Computed values

Ta₄Pt₅Pd intermetallic in P4/mmm (+4.5% [100] uniaxial strain) was studied in r²SCAN+rVV10, where its mean atomic volume equals 16 Å³/atom.
NpIr₂Ge₂ (neptunium iridium germanide) in I4/mmm was studied in PBEsol, where its mass density equals 14.76 g/cc, its average nearest-neighbor distance equals 2.587 angstrom, its a-axis lattice constant equals 4.076 angstrom, its length of lattice vector c equals 10.39 angstrom and its ⟨d_NN⟩ (Ir site, 4-fold coordination) equals 2.450 angstrom.
Within r²SCAN+D3(BJ), CS2 in Cmce (at 1 GPa) is found to have a mean atomic volume of 23 Å³/atom.
ordered Mo₀.₁₂₅W₀.₈₇₅ in P4/mmm was studied in r2SCAN, where its a-axis lattice constant equals 4.485 angstrom, its length of lattice vector c equals 6.341 angstrom, its mass density equals 18.01 g/cc and its average nearest-neighbor distance equals 2.745 angstrom.
CoMn₂S₂O₄ in Cm (-1.6% [010] uniaxial strain) was studied in LDA, where its magnetic moment equals 0.6 μB/atom.
La₂CCl₂ in P3̄m1 was studied in r²SCAN+D3(BJ), where its bulk modulus B equals 35 GPa.
GdCuO₃ (gadolinium copper oxide) in R3̄c was studied in PBEsol+U, where its theoretical electronic band gap equals 0.0 eV.
Ta₇Co intermetallic in Pm3̄ was studied in N12-SX, where its theoretical electronic band gap equals 0.0 eV.